Compound, Space group, System, Theory, Result
PtCoGeSi, "P2₁, No. 4", "+2.4% [100] uniaxial strain, lateral dimensions fixed", PBE, "density of states within about 0.2 eV of the Fermi level 0.575 states/eV per atom; energy relative to the unstrained cell 5.282 meV/atom; uniaxial stress, positive in tension 4.862 GPa"
ReWS₂Se₂, "Pm, No. 6", +4.5% equibiaxial strain in (001), PBE+D3(BJ), "energy relative to the unstrained cell 34.55 meV/atom; mean in-plane stress, positive in tension 6.588 GPa"
MgCd3S2Se2, Amm2, -, SevenNet-0 (machine-learned potential), volume 27 Å³/atom
Hf₅Si₃, "P6₃/mcm, No. 193", -, MACE-MPA-0 (machine-learned potential), volume 18 Å³/atom